First-principles data

Q: What does r²SCAN give for monoclinic Nb₃TaAsP₃ (#8)?
A: The mean distance from Nb to its 6 nearest neighbours is 2.563 Å and the mean distance from Ta to its 6 nearest neighbours is 2.556 Å.

Task: estimate the GGA-PBE result for the (001) surface of Ni3In2Bi2 (C2/m) (10.4 Å film).
Answer: surface energy 0.68 J/m2

Task: estimate the GGA-PBEsol result for Bi substituting for Zr (site 2 of 2) in Zr3SiO8 (Cmmm) (1 in 6).
Answer: substitution energy 7.48 eV

Task: estimate the PW91 result for the (100) surface of TaNbN2 (Amm2) (4.4 Å film) (remark: doubtful: it includes the strain energy of another functional's geometry).
Answer: surface energy 2.98 J/m2